{"formula": "amorphous Si0.61Al0.15Mg0.13B0.11O0.764N0.651", "xc": "r2SCAN with HSE06's shift", "remark": "a learned potential made the glass", "calculated Tauc gap [eV]": 5.08, "refractive index at 633 nm": 1.761}
{"formula": "amorphous 46.5La2O3-28.9Nb2O5-24.6TiO2 (mol%)", "xc": "r2SCAN+rVV10", "remark": "a learned potential made the glass", "density [g/cm³]": 5.419, "Young's modulus [GPa]": 80.0, "mean coordination of the cations": 6.48, "mean bond length [Å]": 2.285, "formation energy [eV/atom]": -3.44}
{"formula": "amorphous As27Ge13Se52S8", "xc": "r2SCAN with HSE06's shift", "remark": "a learned potential made the glass", "refractive index at 1550 nm": 2.651}
{"formula": "amorphous 78.8HfO2-21.2Ta2O5 (mol%)", "xc": "r2SCAN with HSE06's shift", "remark": "a learned potential made the glass", "calculated Tauc gap [eV]": 4.80, "refractive index at 633 nm": 2.119}
{"formula": "amorphous 65.3Ga2O3-34.7GeO2 (mol%)", "xc": "r2SCAN+rVV10", "remark": "a learned potential made the glass", "density [g/cm³]": 4.997, "Young's modulus [GPa]": 96.4, "mean coordination of the cations": 4.61, "mean bond length [Å]": 1.872, "formation energy [eV/atom]": -1.92}